## Fe3Co2Pd2 (R3m), uniaxial [0001] strain of -1.2%
EAM (force field) results
V/N: 12 Å^3/atom

## FeMnCdPb (P4mm), at 4.5 GPa
PBEsol results
ΔV/V: -4.845 %

## Zr2Ti3N5 (C2/m), pressure: 3 GPa
r²SCAN results
largest Zr–ligand distance in the first coordination shell: 2.287 angstrom
ΔV/V: -1.107 %

## InP2N3 (Cm)
HSE03 results
calculated bandgap energy: 1.2 eV